Calculated properties

Nitrogen replacing oxygen next to sodium replacing magnesium in Mg1 O1 (charge 0, spin 1, about C2v symmetry, nucleus: Na with 5 O at 2.15 to 2.22 Å and 1 N at 2.24 Å, part of the defect, 2.24 Å from the atom with the most spin) was studied in DFT-HSE06 (remark: the isotropic part lacks core polarization), where its isotropic part of the sodium-23 hyperfine tensor equals 1.89 MHz and its anisotropic ²³Na hyperfine constant b (A∥ = a + 2b) equals 4.68 MHz.
Copper replacing zinc next to sodium replacing zinc in O1 Zn1 (charge -1, spin 1/2, about Cs symmetry, nucleus: Na with 4 O at 2.18 to 2.22 Å, part of the defect, 3.11 Å from the atom with the most spin) was studied in DFT-HSE06 (remark: the isotropic part lacks core polarization), where its isotropic part of the sodium-23 hyperfine tensor equals -0.60 MHz and its anisotropic ²³Na hyperfine constant b (A∥ = a + 2b) equals 0.51 MHz.